When Ta_Ru at the Σ5 (310)[001] STGB of CsCl-type RuAl (substituting on the most open Ru site, one solute atom per 0.84 nm²) is calculated with r2SCAN meta-GGA (remark: not checked against measurements), the impurity segregation energy with respect to a substitutional lattice site in bulk RuAl (negative if bound) is -1.32 eV.
We ran r²SCAN+rVV10 on polar orthorhombic (Pca21) HfO2 with Mg on 3.12% of the cation sites and compensating vacancies on 1.56% of the O sites ((111) film at -3% biaxial strain, one quasi-random Hf31MgO63 cell, uniform polarization reversal with the polar and spacer layers swapping roles) (remark: this method missed its lab check; real films switch at far lower fields) and found that its Ec,int from the path's maximum slope, forward direction is 10.6 MV/cm and its intrinsic coercive field from max. dE/dP along the path, backward switching is 5.7 MV/cm.
When a C atom (bonded to 3 H and C; C-C 1.49 Å) of intact adsorbed acetone on clean α-Al2O3(0001) slab (coverage 0.73 per nm²) is calculated with HSE06 ΔSCF on r²SCAN+rVV10 geometries (remark: less sure, as electrons probably drifted into a level that the hole pulls down), the binding energy Eb of the carbon 1s level with respect to the vacuum level of the surface without adsorbates (calibrated to one measured line) is 291.88 eV.
When the aqueous oxidation of the Si-Ge bond of SiH3-GeH3 (a cluster model of SiGe) by peracetic acid (3 further explicit waters, etchant at 1 mol/L, one-step oxidation) is calculated with ωB97M-V/C-PCM//B3LYP-D4 (remark: this method missed its lab check), the reactant-complex free energy at 25 °C, referenced to the free reactants is 36.6 kJ mol⁻¹, the Gibbs energy of the transition state relative to the separated reactants (Si-O forms, Ge-O forms, Si-Ge breaks, O-O breaks and H transfer, 25 °C) is 129.5 kJ/mol and the G(product complex) − G(separated reactants) at 25 °C is -400.9 kJ mol⁻¹.
When cleavage of hydrogen from surface-bound CHOH, with HCO and H both staying adsorbed, on CoSi2(111) terminated by silicon is calculated with harmonic transition-state theory on r²SCAN+rVV10//rev-vdW-DF2 (remark: the same calculation in rev-vdW-DF2 missed its lab check on barriers), the log10 kf(200 °C) in s⁻¹ is 7.0, the log10 kf(300 °C) in s⁻¹ is 8.1, the log10 kf(400 °C) in s⁻¹ is 8.9 and the log10 of the reverse rate coefficient in s⁻¹ per surface site at 300 °C, for unit coverages of the reacting species is 2.3.
We ran B3LYP-D4/C-PCM on the first intermediate in the aqueous cleavage of the Si-O bond of Si(OSiH3)2(OH)-OSiH3 (a cluster model of SiO2) by acid hydrolysis with H3O⁺ (3 further explicit waters, etchant at 1 mol/L, associative path; at this point: adduct) and found that its Si-O bond distance (bond to the leaving group) is 1.707 Å.
When the gas-phase ion-pair formation e⁻ + SiEt2 → SiEt⁺ + C2H5⁻ + e⁻ is calculated with ωB97M-V//ωB97X-D3(BJ) (remark: not checked against measurements), the thermochemical threshold at 0 K is 9.85 eV.
When N_O in amorphous In-Ga-Zn-O (In:Ga:Zn = 2:2:1) (charge +1, as N bonded to an O, with O bonded to Ga at 1.94 Å, Zn at 2.01 Å, and N bonded to Zn at 2.08 Å, In at 2.13 Å, In at 2.13 Å) is calculated with r2SCAN meta-GGA (remark: a learned potential made the glass), the O–N bond distance is 1.531 Å, the highest defect-mode frequency in the harmonic, fixed-host approximation is 759 cm^-1, the Bader charge of that O is -0.92 e and the Bader charge of that N is -0.87 e.
We ran ωB97M-V/SMD//B3LYP-D4 on the intermediate in the aqueous oxidation of the Si-Ge bond of Si(GeH3)(OH)2-GeH3 (a cluster model of SiGe) by peracetic acid with HF (3 further explicit waters, etchant at 1 mol/L, its parts already together, multistep oxidation; at this point: adduct) and found that its Wiberg bond order between the central Si and the leaving Ge is 0.89, its IAO net charge q(Si) of the central atom is 1.15 e and its IAO charge on the leaving Ge is 0.14 e.
We ran rev-vdW-DF2 on CH2NH adsorbed on Si-terminated IrSi(011) (axes b < a < c) and found that its ΔZPVE on adsorption is 0.1 eV, its q_Bader(ads) is -1.12 e, its ΔΦ upon adsorption (1 adsorbate per 1.57 nm²) is -0.34 eV and its wavenumber of the stiffest harmonic adsorbate mode is 3359 cm^-1.
We ran r²SCAN+rVV10 on Br adsorbed on clean Mo(110), coverage 7.2 nm⁻² (0.84 nm² cell) (remark: from a provisional projection) and found that its back-bond strength as mean ICOHP before modification, Mo–Mo bonds that stay intact at surface Mo bonding to 1 added Br is -2.27 eV and its mean ICOHP of the intact Mo–Mo back bonds after modification, for surface Mo bonded to 1 added Br is -2.22 eV.
When an N dangling bond (backed by two Si) near the interface of SiO2 on Si3N4 (model 2) (5.1 Å into the amorphous Si3N4 from interface 1) is calculated with TASK (remark: one site in one model; one charge is only metastable; the glass itself may hold the carrier; the same calculation in HSE06 missed its lab check), the trap energy ET − EV for the +1/0 transition, with respect to the a-Si3N4 valence band is -0.49 eV.
We ran scalar-relativistic LDA on the B + C system (two neutral atoms in free space) (lowest electronic state found, classical scattering by the repulsive part of the potential, by centre-of-mass energy) (remark: not checked against measurements) and found that its momentum-transfer cross section at 100 eV is 1.03 Å², its momentum-transfer cross section at 300 eV is 0.443 Å², its momentum-transfer cross section at 1000 eV is 0.155 Å² and its momentum-transfer cross section at 3000 eV is 0.0467 Å².
When the reaction Si(CH3)3(N(C(CH3)(NCH3))(CH3))* → Me-amd* + Si(CH3)3* on Ru(0001) (Me-amd: N,N'-dimethylacetamidinate) is calculated with RPBE//rev-vdW-DF2 (remark: not checked against measurements), the reaction energy with each species adsorbed separately is -1.10 eV.
We ran r²SCAN ΔSCF on r²SCAN+rVV10 geometries on an F atom (bonded to C; one of 3 alike) of intact adsorbed CF3COOH on bare Cu(111) (coverage 1.14 per nm²) (remark: not checked against measurements) and found that its F 1s initial-state shift vs. C-bound F in CF3COOH(g), adsorbate-free surface work function added is 0.32 eV.
We ran harmonic transition-state theory on rev-vdW-DF2 on the dissociation of adsorbed CH3C(CH3)NCCHN into adsorbed CH3C(CH2)NCCHN and H on the Al/Co-terminated CoAl(110) surface (remark: this method missed its lab check on barriers) and found that its log10 kf(200 °C) in s⁻¹ is 5.1, its log10 kf(300 °C) in s⁻¹ is 6.5, its log10 kf(400 °C) in s⁻¹ is 7.4 and its log10 of the reverse rate coefficient in s⁻¹ per surface site at 300 °C, for unit coverages of the reacting species is 4.7.
We ran r²SCAN-D4//ωB97X-D3(BJ) on the dissociative attachment process e + AlHFCl → Cl + AlHF⁻ in the gas phase (remark: not checked against measurements) and found that its thermochemical threshold at 0 K is 3.87 eV.
When an In atom (bonded to 5 O; to 6 O without the defect; 3.51 Å from the defect) at an O vacancy holding one H (charge +1; as H on metal; the missing O was bonded to 4 In; nearest metals In at 1.8 Å, In at 2.6 Å, In at 2.6 Å, In at 3.6 Å and In at 3.6 Å) in amorphous In2O3 is calculated with LAK on r²SCAN geometries (remark: such values missed their lab check, which had only other elements; a learned potential made the glass; includes a lasting rearrangement of the glass), the ¹¹⁵In quadrupolar coupling constant C_Q is 130 MHz.
When a substrate-free HfO2 film 8 cation layers thick, cut parallel to the (-101) plane of the monoclinic P21/c crystal (with 1 H2O taken up on each face per 35 Å² cell) is calculated with LDA on r²SCAN+rVV10 geometries (remark: not checked against measurements), the excess energy over the bulk monoclinic (P21/c) polymorph and free H2O molecules at 0 K is 213.1 meV per cation.
When the aqueous cleavage of the Al-O bond of Al(OH)2(H2O)-OSi(OH)3 (a cluster model of a silicate of Al) by NH2OH (by its O) (3 further explicit waters, etchant at 1 mol/L, a path on which the metal first binds the new group) is calculated with LC-ωPBE-D3(BJ)/SMD//B3LYP-D4 (remark: this method missed its lab check; includes the metal's uptake of water; the metal may hold too few waters; forms with a further bridge, which can be much lower, were left out), the reactant-complex free energy at 25 °C, referenced to the free reactants is -28.9 kJ mol⁻¹, the first transition-state free energy referenced to the reactants at infinite separation (aluminum–oxygen bond formation, 25 °C) is 13.1 kJ mol⁻¹, the relative free energy ΔG of IM1 at 25 °C (bond still intact, new ligand other than water at the metal centre, separated reactants taken as zero) is -24.8 kJ mol⁻¹, the Gibbs energy ΔG at 25 °C of transition state 2 (2 hydrogen transfers) referenced to infinitely separated reactants is 25.8 kJ mol⁻¹, the ΔG(separated reactants → Int2) at 25 °C, with the bond still intact and a new ligand other than water on the metal is 4.5 kJ mol⁻¹ and the free energy at 25 °C of the third activated complex (cleavage of the Al-O bond) with the separated reactants taken as zero is 12.1 kJ mol⁻¹.
When SiO2/GaN(1-100) interface with a nearby nitrogen vacancy (1.7 Å into the GaN from interface 1, total charge +2, reaction: H in the N vacancy → the vacancy + H on a nearby anion) is calculated with HISS (remark: one path at one site in one model; not checked against measurements), the forward energy barrier is 1.96 eV, the backward barrier is 1.85 eV and the reaction energy (negative = exothermic) is 0.11 eV.
When an In atom (bonded to 6 O; 3.33 Å from the defect) at an O vacancy holding one H (charge +1; as H on metal; the missing O was bonded to 2 In and 1 Ga; nearest metals Ga at 1.9 Å, In at 2.1 Å, In at 2.7 Å, In at 3.5 Å and In at 3.6 Å) in am-InGaZnO4 is calculated with r2SCAN meta-GGA (remark: not checked against measurements; a learned potential made the glass; without the cell's charged background, about 0.2 eV higher per unit of positive charge; with the core hole its sign may differ), the In 1s binding energy shift in the initial-state approximation, relative to the In mean in the pristine film is 0.21 eV and the ΔEB(In 1s, initial state) with respect to the same site in the defect-free cell is -0.02 eV.
We ran scalar-relativistic r²SCAN on the Al + Cu system (two neutral atoms in free space) (lowest electronic state found, spin-unrestricted) and found that its difference between the numbers of majority- and minority-spin electrons at 1.2 Å is 2, its difference between the numbers of majority- and minority-spin electrons at 1.3 Å is 2, its difference between the numbers of majority- and minority-spin electrons at 1.4 Å is 2, its difference between the numbers of majority- and minority-spin electrons at 1.5 Å is 0.00, its difference between the numbers of majority- and minority-spin electrons at 1.6 Å is 0.00 and its difference between the numbers of majority- and minority-spin electrons at 1.8 Å is 0.00.
When the reaction Si-N + CH3OH → Si-OCH3 + H-N of one molecule with one Si-N bond in hydrogenated amorphous silicon carbonitride (a-SiCN:H, 39 at.% H, Si36N22C28H54 cell) (at one 1.75 Å bond picked for a low transition state, with the attacked Si bonded to 1 H and 3 N, and the leaving N to 3 Si at angles of 113° and 122° to the bond) is calculated with r²SCAN+rVV10 (remark: the glass is a bond-switching model; the highest of 2 saddles), the change in zero-point energy from the isolated gas molecule and empty glass to the transition state is -0.08 eV.
When the gas-phase reaction TaOI2⁻ → TaOI + I⁻ is calculated with ωB97M-V//ωB97X-D3(BJ) (remark: not checked against measurements; a ground state's spin is unsure), the dissociation energy D_0 is 2.85 eV.
When the reaction TiCpCl2* + Al(CH3)2Cl2* → Ti(CH3)CpCl2* + Al(CH3)Cl2* on Al-terminated Al3Ti(110) is calculated with rev-vdW-DF2 (remark: this method puts whole depositions too far uphill), the reaction energy with each species adsorbed separately is 0.31 eV.
We ran LAK on r²SCAN geometries on an O atom (bonded to 2 Ga and 1 Zn; to 2 Ga and 2 Zn without the defect; 3.54 Å from the defect) at interstitial H (charge -1; as H on metal; nearest metals Ga at 1.6 Å, Zn at 1.8 Å, Zn at 2.8 Å, Ga at 2.9 Å and Ga at 2.9 Å) in amorphous Ga-Zn oxide (Ga:Zn = 1:2) (remark: such values missed their lab check; a learned potential made the glass; usually not the lowest form at this charge; the sign means little, as η is near 1) and found that its ¹⁷O quadrupolar coupling constant C_Q is 2.40 MHz.
We ran r²SCAN+rVV10 on La/Mo co-substituted Pca2₁ HfO2 (La on 12.5% of cation sites, Mo on 6.25% of cation sites) (stress-free, one quasi-random Hf26La4Mo2O64 cell, lowest unconstrained path found for polarization reversal in 32 formula units) (remark: not checked against measurements; the path passes a structure below both polar states) and found that its barrier height for polarization switching is 17.9 meV per formula unit.
We ran r²SCAN+rVV10 on clean C54-TiSi2(001) with adsorbed Br2 (coverage 0.64 per nm², reacted: split into 2 × Br (on Ti), 1 Br-Br bond opened) (remark: the thin slab distorts; the surface is metastable, as it has a lower form) and found that its nonlocal dispersion contribution to the adsorption energy is -0.26 eV.
We ran r²SCAN on r²SCAN+rVV10 geometries on a Cl atom (in Cl3Hf; bonded to Hf) of the adsorbed product of the step O-H* + HfCl4 → O-HfCl3* + HCl on hydroxylated hexagonal La2O3(0001) surface at a coverage of 10.0 OH nm⁻² (coverage 0.83 per nm²) (remark: one of several forms of this termination; the surface is metastable, as it has a lower form; the product may have lower forms) and found that its Bader atomic charge q(Cl) in the electronic ground state is -0.72 e.
We ran DFT (PBEsol) on Al substituting for Sc at the coincidence interface of Al3Sc(111) with O-terminated α-quartz SiO2(0001) (one antisite atom per 0.87 nm², matched at 3:4 surface cells, rotated by 30°, SiO2 strained by 1.7% and 1.7%) (remark: not checked against measurements; an idealized interface, with no sites tried inside the SiO2; the partner has distorted; a lower structure may exist; the antisite atom relaxes over 1 Å off that site) and found that its solute segregation energy to the energetically preferred site from a substitutional site in bulk Al3Sc (negative if bound) is -0.93 eV.
When the gas-phase dissociative electron attachment e⁻ + ZnMe(NEtMe) → Zn(NEtMe)⁻ + CH3 is calculated with B2GP-PLYP-D3(BJ)//ωB97X-D3(BJ) (remark: not checked against measurements), the thermochemical threshold at 0 K is 1.88 eV.